wurtzite AlN in P63mc, interstitial C, charge +2 / PBEsol (remark: from a small supercell, whose images affect the defect strongly) / nearest-neighbor C–N distance: 1.19 Å / C–N stretching force constant for the nearest N atom: 94.7 eV/Å² / nearest-neighbor C–Al distance: 1.91 Å / C–Al stretching force constant for the nearest Al atom: 13.5 eV/Å² / interatomic distance r(C–Al) to the 2nd through 3rd closest Al atoms: 2.37 Å / k<sub>stretch</sub>(C–Al) for the 2nd–3rd closest Al atoms to C: 2.8 eV/Å²
β-Si<sub>3</sub>N<sub>4</sub> in P6<sub>3</sub>/m, C at the Si position (C<sub>Si</sub>), neutral / PBEsol (remark: its small supercell probably lowers the symmetry) / nearest-neighbor C–N distance: 1.52 Å / C–N stretching force constant for the nearest N atom: 4.1 eV/Å² / interatomic distance r(C–N) to the 2nd through 3rd closest N atoms: 1.53 Å / k<sub>stretch</sub>(C–N) for the 2nd–3rd closest N atoms to C: 3.4 eV/Å² / d(C–N) for the 4th nearest N atom: 1.54 Å / bond-stretching force constant k between C and its 4th closest N atom: 3.9 eV/Å²